| Crystal | Symmetry | System | Functional | Enthalpy of formation [eV per atom] |
|---|---|---|---|---|
| Sc5Se6 | C2/m | - | DFT-r2SCAN | -1.92 |
| tetragonal Tl3Cu2Br6 | I4/mmm, #139 | - | DFT-r2SCAN | -0.71 |
| Nb5W3 | P4/mmm | - | DFT-r2SCAN | -0.03 |
| cubic GaTi7N8 | Fm-3m, #225 | - | DFT-r2SCAN | -1.65 |
| tetragonal ordered HgTe0.2S0.8 | I-4m2, #119 | - | r2SCAN+rVV10 | -0.17 |
| orthorhombic Sc5Zr5Ga6 | Amm2, #38 | - | DFT-r2SCAN | -0.56 |
| Ag8Cd4FeSn3Se12S4 | Cm | - | r2SCAN+rVV10 | -0.37 |
| TbVO3 | Pnma | - | r2SCAN+U | -3.30 |
| half-Heusler titanium nickel stannide | - | - | DFT-HSE06 | -0.58 |
| tetragonal DyPt4As3 | P4/mmm, #123 | - | DFT-r2SCAN | -0.53 |
| tetragonal barium calcium tungsten oxide | I4/m, #87 | - | DFT-HSE06 | -2.85 |
| tetragonal Sr2TaO4 | I4/mmm, #139 | - | r2SCAN+rVV10 | -3.12 |
| monoclinic BaGe(AsO4)2 | C2/m, #12 | - | DFT-r2SCAN | -1.89 |
| Hf5Ge3O | P63/mcm | no spin | DFT-r2SCAN | -1.24 |
| orthorhombic Y4CuTe3 | Cmmm, #65 | - | DFT-HSE06 | -1.18 |
| orthorhombic NaScSnO4 | Pmc2_1, #26 | - | r2SCAN+rVV10 | -2.67 |
| monoclinic CsY3Cu2Te6 | C2/m, #12 | - | r2SCAN+rVV10 | -1.27 |
| tetragonal BaAu2Bi4 | P4_2/mnm, #136 | - | r2SCAN+rVV10 | -0.34 |
| Sc2Ti2O7 | C2/m | - | DFT-r2SCAN | -3.54 |
| tetragonal NiIr8 | I4/mmm, #139 | - | DFT-r2SCAN | 0.03 |
| tetragonal BaAg4Te3 | P4/mmm, #123 | - | r2SCAN+rVV10 | -0.56 |
| Y12Co6Si | Im-3 | - | DFT-r2SCAN | -0.14 |
| cubic double perovskite strontium magnesium tungstate | - | - | DFT-r2SCAN | -3.01 |
| tetragonal KBe4P3 | P4/mmm, #123 | - | DFT-r2SCAN | -0.47 |